Computed values

the complexation reaction [Hf(OH)4(H2O)2] + C7H6O3 ⇌ [Hf(C7H4O3)(OH)2(H2O)3] + H2O in aqueous medium (ligand, in any protonation state: salicylate) was studied in LC-ωPBE-D3(BJ)/SMD//B3LYP-D4 with no outer waters (remark: not checked against measurements, and ωB97M-V/SMD's mean absolute error on binding constants is 9.3 log units), where its log10(K_eq) at T = 25 °C equals 4.7.
Within ωB97M-V/C-PCM//B3LYP-D4 with no outer waters, the complexation reaction [RuO(OH)4] + C2H5NO2 ⇌ [RuO3(C2H5NO2)(H2O)] + H2O in aqueous medium (ligand, in any protonation state: glycinate) (remark: not checked against measurements, and ωB97M-V/SMD's mean absolute error on binding constants is 9.3 log units) is found to have a log10(K_eq) at T = 25 °C of 0.0.
Within PBE0-D3(BJ)/SMD//B3LYP-D4 with no outer waters, the complexation reaction [Mo(OH)4(H2O)2] + H3PO4 ⇌ [MoO(HPO4)(H2O)4] + H2O in aqueous medium (ligand, in any protonation state: phosphate) (remark: not checked against measurements, and ωB97M-V/SMD's mean absolute error on binding constants is 9.3 log units) is found to have a log10(K_eq) at T = 25 °C of 6.3.
the reaction of [TiO(H2O)5]²⁺ with C10H16N2O8 in water to give [Ti(C10H14N2O8)(H2O)2]²⁺ and 4 H2O (ligand, in any protonation state: ethylenediaminetetraacetate) was studied in PBE0-D3(BJ)/SMD//B3LYP-D4 with no outer waters (remark: not checked against measurements, and ωB97M-V/SMD's mean absolute error on binding constants is 9.3 log units), where its log10(K_eq) at T = 25 °C equals 9.7.
Within r2SCAN-D4/SMD//B3LYP-D4 with 12 explicit outer waters, complex formation in water (C6H6O + [MoO4]²⁻ → [MoO3(C6H5O)(OH)]²⁻) (ligand, in any protonation state: phenolate) (remark: not checked against measurements, and ωB97M-V/SMD's mean absolute error on binding constants is 2.5 log units) is found to have a log10(K_eq) at T = 25 °C of -6.1.
Within r2SCAN-D4/SMD//B3LYP-D4 with no outer waters, C5H8O2 binding to [Hf(C5H7O2)(OH)(H2O)4]²⁺ in water (giving [Hf(C5H7O2)2(H2O)4]²⁺ + H2O) (ligand, in any protonation state: acetylacetonate) (remark: not checked against measurements, and ωB97M-V/SMD's mean absolute error on binding constants is 9.3 log units) is found to have a log10(K_eq) at T = 25 °C of 7.7.
Within PBE0-D3(BJ)/SMD//B3LYP-D4 with no outer waters, the aqueous equilibrium [Hf(C2O4)(OH)4]²⁻ + C2H2O4 ⇌ [Hf(C2O4)2(OH)2(H2O)]²⁻ + H2O (ligand, in any protonation state: oxalate) (remark: not checked against measurements, and ωB97M-V/SMD's mean absolute error on binding constants is 9.3 log units) is found to have a log10(K_eq) at T = 25 °C of 18.0.
the aqueous conversion of [Mo(OH)4(H2O)2] and C6H8O7 into [Mo(C6H6O7)(OH)2(H2O)] with elimination of 3 H2O (ligand, in any protonation state: citrate) was studied in PBE0-D3(BJ)/SMD//B3LYP-D4 with no outer waters (remark: not checked against measurements, and ωB97M-V/SMD's mean absolute error on binding constants is 9.3 log units), where its log10(K_eq) at T = 25 °C equals 13.3.
the reaction [Ge(C6H4O2)(OH)4]²⁻ + C6H6O2 ⇌ [Ge(C6H4O2)2(OH)2]²⁻ + 2 H2O in aqueous solution (ligand, in any protonation state: catecholate) was studied in PBE0-D3(BJ)/SMD//B3LYP-D4 with 12 explicit outer waters (remark: not checked against measurements, and ωB97M-V/SMD's mean absolute error on binding constants is 2.5 log units), where its log10(K_eq) at T = 25 °C equals 8.6.
the aqueous equilibrium [TiO(H2O)5]²⁺ + C7H6O3 ⇌ [Ti(C7H5O3)(OH)(H2O)3]²⁺ + 2 H2O (ligand, in any protonation state: salicylate) was studied in r2SCAN-D4/SMD//B3LYP-D4 with 12 explicit outer waters (remark: not checked against measurements, and ωB97M-V/SMD's mean absolute error on binding constants is 2.5 log units), where its log10(K_eq) at T = 25 °C equals 6.1.
the aqueous equilibrium [Zr(OH)4(H2O)2] + C3H7NO2 ⇌ [Zr(C3H7NO2)(OH)4(H2O)] + H2O (ligand, in any protonation state: β-alaninate) was studied in ωB97M-V/C-PCM//B3LYP-D4 with no outer waters (remark: not checked against measurements, and ωB97M-V/SMD's mean absolute error on binding constants is 9.3 log units), where its log10(K_eq) at T = 25 °C equals 5.1.
the solution-phase exchange [WO3(OH)]⁻ + C4H6O5 ⇄ [WO2(C4H4O5)(OH)]⁻ + H2O (solvent: water) (ligand, in any protonation state: L-malate) was studied in ωB97M-V/C-PCM//B3LYP-D4 with no outer waters (remark: not checked against measurements, and ωB97M-V/SMD's mean absolute error on binding constants is 9.3 log units), where its log10(K_eq) at T = 25 °C equals 10.5.